Calculated properties

Hf2ZrTiSe8 (space group C2/m) was studied in r²SCAN+rVV10, where its hole mass (harmonic mean over directions) equals 0.233 m_e.